r2SCAN, Reuss's bound at 300 K predicts that CaAl2O4 (P21/c) has a Reuss bulk modulus at 300 K by r2SCAN of 80.6 GPa. r²SCAN gives RbScF3 (R-3m) a bulk modulus of 65 GPa. HSE06 predicts that GeNb2O6 (Pbcn) has a calculated band gap of 3.21 eV. r²SCAN predicts that ReGaGe (I4mm) has a lattice thermal conductivity along a at 300 K by the Boltzmann equation in r2SCAN of 16.69 W/(m K), a lattice thermal conductivity along b at 300 K by the Boltzmann equation in r2SCAN of 16.69 W/(m K), a lattice thermal conductivity along c at 300 K by the Boltzmann equation in r2SCAN of 15.16 W/(m K), a free path beyond which half of the heat is carried at 300 K by the Boltzmann equation in r2SCAN of 28.2 nm, a mean lattice thermal conductivity with one isotope of each element at 300 K by the Boltzmann equation in r2SCAN of 17.30 W/(m K) and a share of the heat-carrying phonons' scattering that is by four-phonon collisions at 300 K by the Boltzmann equation in r2SCAN of 8.9 %. r2SCAN+U gives LaCu7O12 (Im-3) a largest atomic moment of 0.84 μB, a magnetisation of 0.00 T and a lead of parallel spins over the best other order of -217 meV per magnetic atom. HSE06 predicts that ZnHf2N2S2 (R-3m) has a highest vibration at Γ, without the longitudinal shift, in HSE06 of 616 cm⁻¹, a strength of the strongest infrared line in HSE06 of 4176 km/mol per formula unit, a strength per volume of all the infrared lines in HSE06 of 76.96 km/mol per Å³, a share of the strongest infrared line in the strength of all, in HSE06 of 52 % and a frequency of the strongest infrared line in HSE06 of 533 cm⁻¹. r²SCAN gives Cu3ZnS4 (P-43m) a density of 4.48 g/cm³, an energy above competing phases of 45 meV/atom, a cohesive energy of 3.54 eV/atom and a states at Fermi level of 0.72 per eV per atom. r²SCAN predicts that Ag3Sn2Si3P6 (I-43m) has a calculated band gap of 0.36 eV. Boltzmann equation in PET-OMat, on a structure that the potential relaxed and DFT didn't gives K3V5O14 (P-1) (temperature: 300) a share of the lattice thermal conductivity that is tunnelling between modes at 300 K by the Boltzmann equation in a learned potential of 38.40 %, a share of the heat-carrying phonons' scattering that is by four-phonon collisions at 300 K by the Boltzmann equation in a learned potential of 9.5 %, a free path beyond which half of the heat is carried at 300 K by the Boltzmann equation in a learned potential of 12.0 nm, a lattice thermal conductivity along a at 300 K by the Boltzmann equation in a learned potential of 0.54 W/(m K), a lattice thermal conductivity along b at 300 K by the Boltzmann equation in a learned potential of 0.63 W/(m K) and a lattice thermal conductivity along c at 300 K by the Boltzmann equation in a learned potential of 0.62 W/(m K). Boltzmann transport at a constant relaxation time (r2SCAN's bands fitted to HSE06's, with spin-orbit coupling) gives Ra3PbO (P63/mmc) (temperature: 300, bands: hse06, doping: 20) a Seebeck coefficient with 10²⁰ electrons per cm³ at 300 K from the bands alone of -99 μV/K, a conductivity mass with 10²⁰ electrons per cm³ at 300 K of 0.40 mₑ, a complexity factor with 10²⁰ electrons per cm³ at 300 K of 2.7, a peak power factor with electrons at 300 K for 10 fs of 6.8 μW/(cm K²), a peak power factor with electrons at 300 K for 10 fs along the best axis of 8.8 μW/(cm K²) and a ratio of the best axis's peak power factor with electrons at 300 K to the worst axis's at that doping of 2.1. r²SCAN gives SnGeSe2 (R3m) a bulk modulus of 30 GPa. r2SCAN+rVV10 predicts that SnGeS2 (P21) has a net moment of 0.00 μB/atom. r²SCAN gives CaMnNH (P21/m) an energy of formation of -0.71 eV/atom. r2SCAN+rVV10 predicts that the (01-18) surface of MgGe2P2Cl2 (R-3m) (remark: may be polar) has a surface energy of 0.56 J/m2. r²SCAN gives a CsIrTaO6(011) slab (Imma) (remark: may be polar) a surface energy of 0.82 J/m2. r²SCAN predicts that Cu2ZnSnSe2S2 (Fmm2) has a lattice thermal conductivity along a at 300 K by the Boltzmann equation in r2SCAN of 7.32 W/(m K), a lattice thermal conductivity along b at 300 K by the Boltzmann equation in r2SCAN of 8.19 W/(m K), a lattice thermal conductivity along c at 300 K by the Boltzmann equation in r2SCAN of 6.22 W/(m K), a free path beyond which half of the heat is carried at 300 K by the Boltzmann equation in r2SCAN of 195.8 nm, a mean lattice thermal conductivity with one isotope of each element at 300 K by the Boltzmann equation in r2SCAN of 7.34 W/(m K) and a share of the heat-carrying phonons' scattering that is by four-phonon collisions at 300 K by the Boltzmann equation in r2SCAN of 16.6 %.